Simulation summary

When the Ca-Mg pair (Ca_{Ga}–Mg_{Ga}) in α-GaN (charge 0, spin 1, about C1 symmetry, nucleus: Ga with 4 N at 1.92 to 1.95 Å, 1.93 Å from the atom with the most spin) is calculated with HSE06 hybrid DFT (remark: the sign means little, as η is near 1), the quadrupole coupling eQVzz/h of ⁶⁹Ga is -10.9 MHz and the field-gradient asymmetry η is 0.99.